Crystal, Symmetry, Method, Volume [A^3/atom]
GeSi5N8, Pm, DFT-PBEsol, 11
Cu2NbTi, P4mm, DFT-r2SCAN, 15